Calculated properties

When Zn diffusion along the Σ11 (113)[1-10] symmetric tilt grain boundary in fcc Ir is calculated with PBEsol (remark: the same calculation in r2SCAN missed its lab check), the migration barrier of the pair of substitutional Zn and a vacancy on Ir sites (along [1-10]) is 1.44 eV and the migration barrier of the pair of substitutional Zn and a vacancy on Ir sites (along [33-2]) is 2.63 eV.